First-principles data

formula; space group; case; method; avg. NN distance r_NN [Å]; distance between the top and bottom atomic planes of the slab [Å]; closest atom–atom distance [Å]
LaIrSbO6(11-20) surface; P312, No. 149; film thickness 5.3 Å; DFT (r2SCAN); 1.952; 4.482; 1.783